formula, system, functional, remark, d(outermost film cations–first electrode plane) [angstrom], first-layer buckling of the electrode [angstrom], area-normalized Bader charge of the adjacent half-electrode [e/nm²], average net charge on the film's outermost oxygen atoms from Bader analysis [e], maximum protrusion of film oxygen beyond the film's outermost cations [angstrom]
a shorted capacitor of polar (Pca21) Hf0.5Zr0.5O2 (111) between Ru(0001) electrodes, "6 cation planes thick, ordered alloy, hcp Ru strained to fit the film, abrupt single-domain model, polarization counted from cubic fluorite, with Ta in place of the metal of the electrode's first plane at its top interface, polarized toward the top interface, at the interface that the polarization points toward", r²SCAN+rVV10, not checked against measurements; the film became distorted at an interface, 2.74, 0.55, 2.10, -1.37, 1.28